First-principles data

the reaction Mo(PF)F* → MoF* + PF* on Mo(110) was studied in r2SCAN+rVV10//rev-vdW-DF2 (remark: this method puts whole depositions too far uphill), where its reaction energy with each species adsorbed separately equals 0.14 eV.
Within HSE, a substitutional F impurity at the O site (F_O) in HfO4Zr (space group #7) (polar orthorhombic phase, Hf and Zr in alternate (001) planes, charge 0, spin 1/2, on the O site with 1 Hf and 2 Zr at a mean 2.11 Å, about C1 symmetry, nucleus: O with 2 Zr at 2.01 to 2.21 Å and 1 Hf at 2.09 Å, 2.21 Å from the atom with the most spin) is found to have a ¹⁷O A_iso of -3.65 MHz, a ¹⁷O anisotropic hfi parameter (A∥ − a)/2 of -3.75 MHz, a ¹⁷O quadrupolar coupling constant CQ of 1.66 MHz, an asymmetry of the EFG tensor of 0.51, a net spin within the atom's Voronoi cell of 0.055 electrons and a PAW-sphere p spin population of the atom of 0.011 electrons.
Within HSE06-D3(BJ) on r2SCAN+rVV10 geometries, a parallel two-layer stack with GaS (AbbA sites) below and SnS2 (CaB sites) above (stacking listed bottom to top, anions in uppercase, layers strained to a common in-plane lattice constant) (remark: not checked against measurements; sensitive to the layer spacing, which this method didn't relax) is found to have an interlayer sliding energy relative to the AbbA BcA registry of 2.72 meV per unit cell.
a shorted capacitor of wurtzite Al0.86Sc0.14N (0001) between Ru(0001) electrodes (8 cation planes thick, ordered alloy with zigzag chains of the rarer cation, hcp Ru strained to fit the film, abrupt single-domain model) was studied in RPBE on r2SCAN+rVV10 geometries (remark: not checked against measurements), where its out-of-plane electric field in the film (negative when opposite to the polarization) equals 1.8 MV/cm.
h-BN-like GaN with 16.7% Dy substitution on the cation sublattice, layers constrained to be planar (stress-free, Ga40Dy8N48 SQS supercell, one configuration) was studied in r²SCAN (remark: not checked against measurements), where its a-axis lattice constant equals 3.419 Å and its c equals 4.807 Å.
V_N near the SiO2/Si3N4 interface (site in the amorphous Si3N4 film, 4.6 Å off interface 1, CN = 3 (Si)) was studied in HSE (remark: one site in one model; the glass itself may hold the carrier; this method missed its lab check), where its Et − Ev (-1/-2), a-Si3N4 equals 3.86 eV, its trap level (-1/-2) below EC of a-Si3N4 equals 0.58 eV, its Et − Ev (-1/-2), a-SiO2 equals 6.27 eV and its trap level (-1/-2) below EC of a-SiO2 equals 1.20 eV.
HN(CH3)2 adsorbed on Al/Rh-terminated RhAl(110) was studied in r2SCAN+rVV10//rev-vdW-DF2 (remark: the same calculation in rev-vdW-DF2 missed its lab check), where its adsorption energy, with more negative values meaning stronger binding equals -1.21 eV and its E_f [CH4(g)/NH3(g)/H2(g) reference] equals 0.90 eV.
bare Al(111) following iodine adsorption, 4.8 × 10¹⁴ cm⁻² I added (0.83 nm² slab cell) was studied in RPBE//r2SCAN+rVV10 (remark: r2SCAN+rVV10 missed its lab check on level shifts), where its φ equals 4.79 eV and its ΔWF vs. unmodified surface equals 0.77 eV.
Interstitial H next to interstitial N in wurtzite GaN (space group P63mc) (charge 0) was studied in r²SCAN (remark: such values missed their lab check), where its ΔEB(N 1s) w.r.t. perfect bulk (initial-state approx., 1 atom, 3.3 Å from defect center) equals 0.01 eV, its initial-state ΔEB(N 1s), defective minus perfect crystal, for a single atom 3.5 Å from the defect centre (lower signed value of 2 site types there) equals 0.09 eV, its initial-state N 1s core-level binding energy shift relative to the pristine crystal for an atom 3.5 Å from the defect center (higher value of 2 inequivalent site types at that distance) equals 0.18 eV, its ΔEB(N 1s) w.r.t. perfect bulk (initial-state approx., 1 atom, 3.7 Å from defect center) equals -0.34 eV, its ΔEB(N 1s) w.r.t. perfect bulk (initial-state approx., 1 atom, 4.0 Å from defect center) equals 0.17 eV and its ΔEB(N 1s) w.r.t. perfect bulk (initial-state approx., 1 atom, 4.3 Å from defect center) equals -0.35 eV.
Within r²SCAN, a Zn atom (bonded to 4 O; 2.86 Å from the defect) at interstitial H (charge +1; as a hydroxyl; nearest metals Ga at 2.3 Å, Ga at 2.7 Å, In at 2.8 Å, Zn at 2.9 Å and In at 3.0 Å) in a-InGaZnO4 (cooling rate 3 K/ps) (remark: such values missed their lab check; a learned potential made the glass; includes a lasting rearrangement of the glass) is found to have a ⁶⁷Zn NMR quadrupolar coupling parameter C_Q of 33.7 MHz and an asymmetry ηQ of the quadrupole coupling tensor of 0.75.
the aqueous Ge(OH)2F-OSiH3 + HF reaction (Ge–O cleavage, SiGe oxide cluster model) (3 additional explicit H₂O, etchant at 1 mol L⁻¹, associative reaction path) was studied in LC-ωPBE-D3(BJ)/SMD//B3LYP-D4 (remark: this method missed its lab check), where its Gibbs free energy of association of the separated reactants into the reactant complex at 25 °C equals 19.8 kJ/mol, its Gibbs free energy of the first transition state (Ge-F bond formation and H transfer) relative to the separated reactants at 25 °C equals 27.6 kJ/mol, its G(first intermediate, adduct) − G(separated reactants) at 25 °C equals 4.7 kJ/mol, its ΔG_TS2 (Ge-O bond forming + H transfer, T = 25 °C, relative to the free reactants) equals 25.8 kJ/mol, its free energy of intermediate 2 (an adduct) with respect to the isolated reactants at 25 °C equals 8.2 kJ/mol and its G_rel of the 3rd intermediate (adduct, T = 25 °C, zero at isolated reactants) equals 35.0 kJ/mol.
5-layer MoS2 with AbA BcB AbA BcB AbA stacking (bottom-up stacking notation, uppercase anions) was studied in r2SCAN+rVV10 (remark: not checked against measurements), where its site-averaged electrostatic potential difference φ_2 − φ_1 (layers indexed bottom to top) equals -45.4 mV, its sheet density of electrons donated by layer 1 to layer 2 above equals 1.68 ×10¹² cm⁻², its site-averaged electrostatic potential difference φ_3 − φ_2 (layers indexed bottom to top) equals 54.3 mV, its sheet density of electrons donated by layer 2 to layer 3 above equals -1.80 ×10¹² cm⁻², its site-averaged electrostatic potential difference φ_4 − φ_3 (layers indexed bottom to top) equals -54.3 mV and its sheet density of electrons donated by layer 3 to layer 4 above equals 1.80 ×10¹² cm⁻².